Q: What does HSE06-D3(BJ)//r2SCAN+rVV10 give for the etch step (*O)3SiCl + HF(g) + H2O(g) → (*O)2SiClF + *OH + H2O(g) (HF breaking the Si-O back bond, with H2O as the proton's relay) on α-cristobalite SiO2(101) surface with 4.9 single silanols/nm² (1.63 nm² supercell) (remark: r2SCAN+rVV10 missed its lab check on barriers; a higher saddle may lie on the way; a lower path may exist)?
A: The activation barrier (from the adsorbed state) is 1.72 eV, the transition-state energy (relative to the separated reactants) is 0.40 eV and the reverse barrier (from the adsorbed products) is 0.53 eV.

Q: What does DFT-r2SCAN give for an In atom (bonded to 5 O; 2.69 Å from the defect) at interstitial H (charge +1; as a hydroxyl; nearest metals In at 2.5 Å, In at 2.7 Å, In at 2.7 Å, Ga at 2.7 Å and Ga at 2.8 Å) in amorphous InGaZnO4 (remark: not checked against measurements; a learned potential made the glass; without the cell's charged background, about 0.2 eV higher per unit of positive charge; with the core hole its sign may differ)?
A: The initial-state In 1s binding-energy shift (relative to its element's mean in the defect-free film) is -0.08 eV and the initial-state In 1s binding-energy shift (relative to the same atom without the defect) is 0.13 eV.

Task: estimate the ωB97M-V/SMD//B3LYP-D4 result for Si–O scission by HF2⁻(aq) at the SiF2-O linkage of the ring cluster SiF2O(SiH2O)2 representing strained SiO2 (1 M etchant, 3 more waters treated explicitly, associative channel) (remark: this method missed its lab check).
Answer: Gibbs energy barrier at 25 °C (largest rise from the reactants or any minimum reached first) 18.1 kJ/mol, log10 of the Eyring rate per bond in s⁻¹ (25 °C, 1 mol/L of etchant) 9.6 and log10 of the second-order Eyring rate constant per bond in L mol⁻¹ s⁻¹ (25 °C, dilute limit) 9.6

Q: What does DFT-HSE06 give for the point defect Hf_i in monoclinic hafnia (q = -1, S = 1/2, approximately C1 symmetry)?
A: The net spin on all the Hf atoms is 0.70 electrons and the net spin on all the O atoms is 0.30 electrons.

Q: What does DFT-r2SCAN give for a Ga atom (bonded to 4 O; 4.00 Å from the defect) at an O vacancy holding two H (charge 0; as two H on metals; the missing O was bonded to 4 Ga; nearest metals Ga at 1.6 Å, Ga at 2.1 Å, Ga at 2.3 Å, Ga at 2.3 Å and Ga at 3.2 Å) in amorphous indium-gallium oxide (1:2 In:Ga) (remark: such values missed their lab check; a learned potential made the glass; the sign means little, as η is near 1)?
A: The quadrupole coupling C_Q of ⁷¹Ga is -14.3 MHz and the field-gradient asymmetry η is 0.96.

Q: What does ωB97M-V//ωB97X-D3(BJ) give for the gas-phase dissociation Ga(CH2SiMe3)Cl2⁺ → GaCl2⁺ + CH2SiMe3 (remark: not checked against measurements)?
A: The dissociation energy at 0 K is 1.99 eV.

Task: estimate the r2SCAN+rVV10 result for Ti-doped antipolar orthorhombic Pbca HfO2 with 9.38% of the cation sites occupied by Ti (no applied stress, one SQS realization with cell contents Hf29Ti3O64).
Answer: mean Bader charge of Ti 2.36 e, mean Bader charge of Hf 2.73 e and mean Bader charge of O -1.35 e

Q: What does DFT-r2SCAN give for aluminum (Al) in Fm-3m ((111)[-1-12] shear loading, all other σij = 0) (remark: this method missed its lab check; in r2SCAN an instability sets in before the peak)?
A: The ideal shear strength (first peak of the true stress) is 6.98 GPa and the ratio of the ideal strength to the shear modulus is 0.171.

Q: What does B2GP-PLYP-D3(BJ)//ωB97X-D3(BJ) give for gaseous CH3 (name: methyl radical)?
A: The adiabatic ionization energy is 9.78 eV and the adiabatic electron affinity is -0.05 eV.

Q: What does DFT-HSE06 give for an O vacancy near the interface of SiO2 on Si(111) (2.5 Å into the amorphous SiO2 from interface 2, at a site bonded to 2 Si) (remark: one site in one model)?
A: The net spin moment (charge state +1) is 1 μB, the shortest distance across the vacancy, Si-Si (charge state +1) is 3.69 Å and the largest Hirshfeld spin of one atom, on Si (charge state +1) is 0.64 μB.

Task: estimate the DFT-HSE06 result for the point defect Ga_i in zincblende gallium phosphide (charge +2, spin 1/2, about Td symmetry, nucleus: Ga with 4 P at 2.41 Å and 6 Ga at 2.87 Å, part of the defect and with the most spin) (remark: the isotropic part lacks core polarization).
Answer: principal ⁶⁹Ga hyperfine value (smallest in size) 4460 MHz, principal ⁶⁹Ga hyperfine value (middle in size) 4460 MHz and principal ⁶⁹Ga hyperfine value (largest in size) 4460 MHz

Task: estimate the rev-vdW-DF2 result for Ti(cyclo[CCHCHCHCH]) adsorbed on Si-terminated C54-TiSi2(111) precovered with 8.8 Si per nm² (1.36 nm² cell) (remark: this method missed its lab check on clean surfaces).
Answer: formation energy (against Ti(s), CH4(g) and H2(g)) 3.30 eV and change in adsorption energy from the clean surface (positive if weaker) -0.66 eV

Task: estimate the transition-state theory on rev-vdW-DF2//r2SCAN+rVV10 result for the reaction [CH3O3S]* + HfCl4 → Cl* + [CH3O3S]HfCl3* at a full inhibitor layer of methanesulfonic acid (bound by MeSO3H → CH3SO3* + ½ H2; 5.7 per nm²), less one molecule per cell, on bare Ru(0001) (1.57 nm² cell, gas at 10 Pa) (remark: not checked against measurements; from a constrained structure, not a true saddle; the product can fall back, so it assumes a further step that takes 1 s; the top may be a constrained point on the way into the layer; with estimated vibrations).
Answer: log10 of the net rate per site in s⁻¹, ignoring competing reactions (150 °C) 0.0, log10 of the net rate per site in s⁻¹, ignoring competing reactions (250 °C) 1.5 and log10 of the net rate per site in s⁻¹, ignoring competing reactions (350 °C) 1.1

Task: estimate the DFT-r2SCAN result for an H atom (neighbours Zn at 1.68 Å (which has 3 O); nearest O at 2.55 and 2.87 Å) with the most spin in its sphere at interstitial H (charge 0; as H on metal; nearest metals Zn at 1.7 Å, Zn at 2.8 Å, Ga at 3.2 Å, Ga at 3.3 Å and Ga at 3.4 Å) in amorphous gallium-zinc oxide (2:1 Ga:Zn) (remark: a learned potential made the glass; this form is never the stable one in HSE06).
Answer: net s spin on the atom (in its PAW sphere) 0.253 electrons

Task: estimate the ωB97M-V//ωB97X-D3(BJ) result for the gas-phase dissociative electron attachment e⁻ + In(hfac) → In⁻ + hfac (hfac: hexafluoroacetylacetonato) (remark: not checked against measurements; an atom's spin-orbit lowering may be too small).
Answer: thermochemical threshold energy at 0 K 3.99 eV

Q: What does a collision-limit estimate on CCSD(T)//PBE0-D3(BJ) give for the gas-phase reaction [GaH2Me]2 → 2 GaH2Me (remark: not checked against measurements)?
A: The log10 of an upper bound on the high-pressure rate constant in s⁻¹ (200 °C) is 6.0, the log10 of an upper bound on the high-pressure rate constant in s⁻¹ (300 °C) is 8.0 and the log10 of an upper bound on the high-pressure rate constant in s⁻¹ (400 °C) is 9.4.